Simulation summary

PBEsol on r2SCAN geometries run on tantalum metal in Im-3m, #229, Fe replacing Ta at the peak of the γ-surface path for a 1/2[1-11] displacement on (110) (remark: not checked against measurements; this method finds another magnetic state) finished: E_seg at the site nearest the fault plane, negative for binding = 0.069 eV